Compound, Space group, System, Method, Remark, Result
B3-type GaN with cation-site occupancies of 25% Mg and 25% Hf, -, "stress-free, one quasi-random Ga24Mg12Hf12N48 cell", r2SCAN+rVV10, not checked against measurements, a-axis length 4.652 Å
Ru2Si, Pnma, off-center N on Si's site, PBEsol, not checked against measurements, "formation energy relative to the most stable N site in the extreme Ru-rich limit, where a native defect has zero formation energy 0.47 eV; formation energy relative to the most stable N site in the extreme Si-rich limit, where a native defect has zero formation energy 1.82 eV; formation energy above that of the most favorable N site, for chemical potentials at the middle of their allowed range 1.14 eV"
amorphous In-Ga-Zn oxide (In:Ga:Zn = 1:1:2), -, "Zn atom (neighbours O at 1.87, 1.89 and 1.94 Å; nearest metal Ga at 2.94 Å; 2.23 Å from the defect) at interstitial H (charge +1; as a hydroxyl; nearest metals Zn at 2.2 Å, Zn at 2.5 Å, In at 2.6 Å, In at 2.8 Å and In at 2.8 Å)", LAK ΔSCF on r2SCAN geometries, "not checked against measurements; a learned potential made the glass; without the cell's charged background, about 0.2 eV higher per unit of positive charge", Zn 2p core-level shift (CLS) from the mean Zn binding energy in the pristine film 0.49 eV
amorphous form of InGaZnO4, -, "Zn atom (bonded to 3 O; to 4 O without the defect; 3.80 Å from the defect) at an O vacancy holding two H (charge 0; as two H on metals; the missing O was bonded to 1 In, 1 Ga and 1 Zn; nearest metals Ga at 1.9 Å, Zn at 2.3 Å, In at 2.5 Å, Ga at 2.8 Å and Ga at 3.1 Å)", r2SCAN, not checked against measurements; a learned potential made the glass; includes a lasting rearrangement of the glass; with the core hole its sign may differ, "Zn 1s XPS binding energy shift (initial-state approximation) referenced to the mean of all Zn sites in the defect-free film 0.56 eV; Zn 1s BE shift (initial state only, same atom, defective minus pristine) 0.47 eV"